Computed values

| Formula | Space group | Functional | Result |
|---|---|---|---|
| Zr-Fe-Ir compound Zr3Fe2Ir | P4/mmm, #123 | DFT-r2SCAN | average partial charge on zirconium by Bader partitioning 1.39 e; average partial charge on iron by Bader partitioning -1.21 e; average partial charge on iridium by Bader partitioning -1.75 e |
| InIr4Se8 (indium iridium selenide) | F-43m, #216 | DFT-r2SCAN | average partial charge on indium by Bader partitioning 1.02 e; average partial charge on iridium by Bader partitioning 0.27 e; average partial charge on selenium by Bader partitioning -0.26 e |
| Ta-Ru-Pt compound Ta2RuPt6 | C2/m, #12 | DFT-r2SCAN | average partial charge on tantalum by Bader partitioning 1.73 e; average partial charge on ruthenium by Bader partitioning -0.10 e; average partial charge on platinum by Bader partitioning -0.56 e |
| TbPdGa | Pnma | DFT-r2SCAN | average partial charge on terbium by Bader partitioning 1.56 e; average partial charge on palladium by Bader partitioning -1.31 e; average partial charge on gallium by Bader partitioning -0.25 e |
| AgBiCl4 | C2/c | r2SCAN+rVV10 | average partial charge on silver by Bader partitioning 0.62 e; average partial charge on bismuth by Bader partitioning 1.73 e; average partial charge on chlorine by Bader partitioning -0.59 e |
| SrAg2Se2 (strontium silver selenide) | R-3m, #166 | DFT-r2SCAN | average partial charge on silver by Bader partitioning 0.28 e; average partial charge on strontium by Bader partitioning 1.49 e; average partial charge on selenium by Bader partitioning -1.03 e |
| Ca2ZrF8 | I-42m | DFT-r2SCAN | average partial charge on calcium by Bader partitioning 1.71 e; average partial charge on zirconium by Bader partitioning 2.91 e; average partial charge on fluorine by Bader partitioning -0.79 e |
| LaHgO2Cl | P21/m, #11 | DFT-r2SCAN | average partial charge on lanthanum by Bader partitioning 2.19 e; average partial charge on mercury by Bader partitioning 0.92 e; average partial charge on oxygen by Bader partitioning -1.18 e; average partial charge on chlorine by Bader partitioning -0.75 e |